Simulation summary

YCoF7 (P21/c, monoclinic) by r²SCAN+U => Y-site Vzz -6.28 ×10²¹ V/m², (Vxx − Vyy)/Vzz at the Y site 0.38, Co-site Vzz 13.1 ×10²¹ V/m², (Vxx − Vyy)/Vzz at the Co site 0.59, modulus of the cobalt nuclear quadrupole coupling e²Qq/h 133 MHz, max. NQR freq. (Co) 27.4 MHz
SrPb2MnCl8 (P2/m, monoclinic) by r²SCAN+U+rVV10 => Mn-site Vzz 0.58 ×10²¹ V/m², (Vxx − Vyy)/Vzz at the Mn site 0.50, modulus of the manganese nuclear quadrupole coupling e²Qq/h 4.65 MHz, max. NQR freq. (Mn) 1.34 MHz
RbMnInCl4 (P21/m, monoclinic) by r²SCAN+U+rVV10 => Rb-site Vzz -2.75 ×10²¹ V/m², (Vxx − Vyy)/Vzz at the Rb site 0.36, modulus of the rubidium nuclear quadrupole coupling e²Qq/h 8.88 MHz, max. NQR freq. (Rb) 4.54 MHz, Mn-site Vzz -0.89 ×10²¹ V/m², (Vxx − Vyy)/Vzz at the Mn site 0.32
BaAg2In2 (C2/c) by r2SCAN => In-site Vzz -10.6 ×10²¹ V/m², (Vxx − Vyy)/Vzz at the In site 0.52, modulus of the indium nuclear quadrupole coupling e²Qq/h 197 MHz, max. NQR freq. (In) 32.2 MHz